Calculated properties

In2BAlN4 (space group I-4), -1% biaxial strain in the (001) plane by r2SCAN -> volume per atom 11.1 Å³/atom
platinum palladium nickel silicide PtPdNi₂Si₄ (space group Pm), +2.4% equibiaxial strain in (001) by PBE -> volume per atom 14.0 Å³/atom
potassium tungsten oxide KWO₃ (space group Pm3̄m) by PET-MAD-S 1.6 (machine-learned potential) -> volume per atom 12.1 Å³/atom
D022 Al₃Ti, at 3 GPa by PBEsol -> volume per atom 15.2 Å³/atom